A Zn atom (bonded to 5 O at 1.97 to 2.16 Å) in low-density non-crystalline InGaZnO<sub>4</sub> (mass density 5.24 g/cm³) (no defects, quench #2) was studied in HSE06 on r²SCAN geometries (remark: such values missed their lab check; a learned potential made the glass; the sign means little, as η is near 1), where its zinc-67 quadrupolar coupling C_Q equals 19.1 MHz.